DFT results

PBEsol gives LuMn2O6 in P-31m, #162 a lowest optical phonon at the zone centre (negative if imaginary) of 144.1 cm⁻¹.
HSE06 predicts that AgCu3Al4 in Cmmm, #65 has a lowest optical phonon at the zone centre (negative if imaginary) of 33.24 cm⁻¹.
r2SCAN gives CsIn2ClBr2 in I4/mmm a lowest optical phonon at the zone centre (negative if imaginary) of -34.97 cm⁻¹.
PBEsol predicts that Ni5AuSn6 in R-3, #148 ((0001) plane strained biaxially by -2.25%) has a lowest optical phonon at the zone centre (negative if imaginary) of 64.38 cm⁻¹.
r2SCAN predicts that Ca4Mn4Sn3Ge in I4mm (remark: not the ground state; doubtful) has a lowest optical phonon at the zone centre (negative if imaginary) of 68.97 cm⁻¹.
PBEsol gives Sn2ClF5 in I4mm, #107 a lowest optical phonon at the zone centre (negative if imaginary) of -42.94 cm⁻¹, a mean electronic relative permittivity of 2.914, a long-wavelength refractive index (mean over directions) of 1.707 and a birefringence (extraordinary less ordinary index) of 0.188.
PBEsol predicts that AgYSn2 in P4/mmm, #123 (constrained to the MgYSn2 lattice) has a lowest optical phonon at the zone centre (negative if imaginary) of 57.65 cm⁻¹.
r2SCAN gives FeCo2Pd in P4mm, #99 (remark: doubtful: it relaxed to a cell whose proportions differ from the given one's by over 8%) a lowest optical phonon at the zone centre (negative if imaginary) of 113.3 cm⁻¹.
r2SCAN gives CdMgSTe in Pmm2 (-2.25% biaxial strain in the (100) plane) a lowest optical phonon at the zone centre (negative if imaginary) of 53.91 cm⁻¹, a mean electronic relative permittivity of 5.472 and a long-wavelength refractive index (mean over directions) of 2.339.
rev-vdW-DF2 predicts that Heusler NbRu2Al ((001) plane strained biaxially by +0.5%) has a lowest optical phonon at the zone centre (negative if imaginary) of 197.7 cm⁻¹.
r2SCAN predicts that β-tellurium trioxide (P = 8 GPa) has a lowest optical phonon at the zone centre (negative if imaginary) of 233.1 cm⁻¹, a mean lattice thermal conductivity at 300 K of 75.08 W/(m K), a lattice thermal conductivity across the c axis at 300 K of 63.58 W/(m K), a lattice thermal conductivity along the c axis at 300 K of 98.10 W/(m K) and a mean lattice thermal conductivity at 300 K with a single isotope of each element of 78.42 W/(m K).
HSE06 gives indium(I) selenide in P-3m1, #164 (-1.5% biaxial strain parallel to (11-20), zero out-of-plane strain) a lowest optical phonon at the zone centre (negative if imaginary) of 81.09 cm⁻¹.